DFT results

Ru2Al3 [I4/mmm, No. 139], Ru vacancy defect; r2SCAN (remark: not checked against measurements; uses lower magnetic states in which it wasn't relaxed); activation volume of migration in the basal plane 0.9 Å³; ν* (Vineyard), ⊥ c 3.2 THz; magnitude of the imaginary frequency at the saddle point for basal-plane migration 3.3 THz
Al2Ca [Fd-3m, No. 227], Ca vacancy defect; r2SCAN (remark: not checked against measurements); migration activation volume 6.8 Å³; ν0 (Vineyard) 2.4 THz; modulus of the transition state's imaginary vibrational frequency 2.5 THz
zirconium monosilicide (ZrSi) [Cmcm, No. 63], Si self-interstitial; r2SCAN (remark: not checked against measurements); activation volume of migration along the c axis 8.5 Å³; Vineyard attempt frequency along c 5.5 THz; modulus of the saddle-point imaginary phonon frequency for c-axis migration 1.6 THz
dihafnium silicide (Hf2Si) [I4/mcm, No. 140], Hf self-interstitial; r2SCAN (remark: not checked against measurements; a lower path may exist); activation volume of migration along the c axis 2.6 Å³; Vineyard attempt frequency along c 0.56 THz; modulus of the saddle-point imaginary phonon frequency for c-axis migration 0.5 THz
palladium monosilicide (PdSi) [Pnma, No. 62], Si vacancy defect; r2SCAN (remark: not checked against measurements); pressure derivative of the migration enthalpy, ∂Hm/∂p, for hops along b 4.2 Å³; attempt frequency for hops along the b axis (Vineyard theory) 3.6 THz; magnitude of the imaginary frequency at the saddle point along b 4.3 THz
yttrium monosilicide (YSi) [Cmcm, No. 63], Y-Si divacancy; r2SCAN (remark: not checked against measurements; a lower path may exist; uses lower magnetic states in which it wasn't relaxed); migration volume for diffusion along [100] -2.9 Å³; attempt frequency for hops along the a axis (Vineyard theory) 570 THz; magnitude of the imaginary frequency at the saddle point for migration along a 4.4 THz
Cu2Al3 [P-3m1], Cu on Al's site paired with one Al vacancy; r2SCAN (remark: not checked against measurements; its lowest form is Cu vacancy plus 2 × Cu on Al's site; a lower path may exist); activation volume of migration in the basal plane 7.9 Å³; ν* (Vineyard), ⊥ c 0.76 THz; magnitude of the imaginary frequency at the saddle point for basal-plane migration 2.6 THz
hafnium monosilicide (HfSi) [Pnma, No. 62], Si on Hf's site paired with one Hf vacancy; r2SCAN (remark: not checked against measurements; a lower path may exist); migration volume for diffusion along [100] 6.6 Å³; attempt frequency for hops along the a axis (Vineyard theory) 26 THz; magnitude of the imaginary frequency at the saddle point for migration along a 2.2 THz
OsAl [Pm-3m, No. 221], Al on Os's site paired with one Os vacancy; r2SCAN (remark: not checked against measurements; uses lower magnetic states in which it wasn't relaxed); migration activation volume 2.4 Å³; ν0 (Vineyard) 25 THz; modulus of the transition state's imaginary vibrational frequency 2.7 THz
Ni5Al3 [Cmmm, No. 65], Al vacancy defect, cell chosen so that a < b; r2SCAN (remark: not checked against measurements; a lower path may exist); migration volume for diffusion along [100] 2.9 Å³; attempt frequency for hops along the a axis (Vineyard theory) 61 THz; magnitude of the imaginary frequency at the saddle point for migration along a 3.4 THz
LaSi2 [I41/amd], La vacancy; r2SCAN (remark: not checked against measurements; a lower path may exist); activation volume of migration along the c axis 16.3 Å³; Vineyard attempt frequency along c 72 THz; modulus of the saddle-point imaginary phonon frequency for c-axis migration 2.4 THz
Al3Li [Pm-3m, No. 221], Li vacancy defect; r2SCAN (remark: not checked against measurements; a lower path may exist); migration activation volume 6.6 Å³; ν0 (Vineyard) 7.5 THz; modulus of the transition state's imaginary vibrational frequency 3.5 THz
nickel monoaluminide (NiAl) [Pm-3m, No. 221], Ni on Al's site paired with one Al vacancy; r2SCAN (remark: not checked against measurements; its lowest form is Ni vacancy plus 2 × Ni on Al's site); migration activation volume 6.8 Å³; ν0 (Vineyard) 3.9 THz; modulus of the transition state's imaginary vibrational frequency 4.8 THz
iridium monosilicide (IrSi) [Pnma, No. 62], Si self-interstitial; r2SCAN (remark: not checked against measurements; the perfect crystal would probably distort at 0 K; the crystal distorts easily, so it may depend on the cell); activation volume of migration along the c axis 0.9 Å³; Vineyard attempt frequency along c 2.1 THz; modulus of the saddle-point imaginary phonon frequency for c-axis migration 3.9 THz
osmium monosilicide (OsSi) [Pm-3m, No. 221], Si vacancy defect; r2SCAN (remark: not checked against measurements; uses lower magnetic states in which it wasn't relaxed); migration activation volume 6.9 Å³; ν0 (Vineyard) 0.59 THz; modulus of the transition state's imaginary vibrational frequency 5.3 THz
Al3Hf [I4/mmm, No. 139], Hf on Al's site paired with one Al vacancy, Strukturbericht D0_22; r2SCAN (remark: not checked against measurements; its lowest form is Hf vacancy plus 2 × Hf on Al's site); activation volume of migration along the c axis 2.4 Å³; Vineyard attempt frequency along c 25 THz; modulus of the saddle-point imaginary phonon frequency for c-axis migration 1.8 THz
titanium disilicide (TiSi2) [Fddd, No. 70], Si vacancy defect, axes labelled so that c > b > a; r2SCAN (remark: not checked against measurements); activation volume of migration along the c axis 1.7 Å³; Vineyard attempt frequency along c 11 THz; modulus of the saddle-point imaginary phonon frequency for c-axis migration 3.4 THz
vanadium trialuminide (Al3V) [I4/mmm, No. 139], Al-V divacancy, Strukturbericht D0_22; r2SCAN (remark: not checked against measurements; a lower path may exist; uses lower magnetic states in which it wasn't relaxed); activation volume of migration along the c axis 4.3 Å³; Vineyard attempt frequency along c 170 THz; modulus of the saddle-point imaginary phonon frequency for c-axis migration 3.1 THz
vanadium disilicide (VSi2) [P6222, No. 180], Si on V's site paired with one V vacancy; r2SCAN (remark: not checked against measurements; a lower path may exist; uses lower magnetic states in which it wasn't relaxed); activation volume of migration in the basal plane 11.8 Å³; ν* (Vineyard), ⊥ c 45 THz; magnitude of the imaginary frequency at the saddle point for basal-plane migration 3.0 THz
HfAl [Cmcm, No. 63], Hf on Al's site paired with one Al vacancy; r2SCAN (remark: not checked against measurements; a lower path may exist; uses lower magnetic states in which it wasn't relaxed); pressure derivative of the migration enthalpy, ∂Hm/∂p, for hops along b 4.8 Å³; attempt frequency for hops along the b axis (Vineyard theory) 19 THz; magnitude of the imaginary frequency at the saddle point along b 1.6 THz
CuAl [C2/m, No. 12], Cu on Al's site paired with one Al vacancy, cell_angle_beta 125; r2SCAN (remark: not checked against measurements; its lowest form is Cu vacancy plus 2 × Cu on Al's site; a lower path may exist); pressure derivative of the migration enthalpy, ∂Hm/∂p, for hops along b 5.6 Å³; attempt frequency for hops along the b axis (Vineyard theory) 5.6 THz; magnitude of the imaginary frequency at the saddle point along b 3.9 THz
Ru2Si [Pnma, No. 62], Ru-Si divacancy; r2SCAN (remark: not checked against measurements; its lowest form is 2 × Ru vacancy plus Ru on Si's site; a lower path may exist; uses lower magnetic states in which it wasn't relaxed); activation volume of migration along the c axis 0.4 Å³; Vineyard attempt frequency along c 450 THz; modulus of the saddle-point imaginary phonon frequency for c-axis migration 3.9 THz
ScSi [Cmcm], interstitial Sc; r2SCAN (remark: not checked against measurements; uses lower magnetic states in which it wasn't relaxed); activation volume of migration along the c axis 3.5 Å³; Vineyard attempt frequency along c 2.7 THz; modulus of the saddle-point imaginary phonon frequency for c-axis migration 2.7 THz
niobium disilicide (NbSi2) [P6222, No. 180], Si on Nb's site paired with one Nb vacancy; r2SCAN (remark: not checked against measurements; a lower path may exist); activation volume of migration in the basal plane 7.8 Å³; ν* (Vineyard), ⊥ c 110 THz; magnitude of the imaginary frequency at the saddle point for basal-plane migration 2.8 THz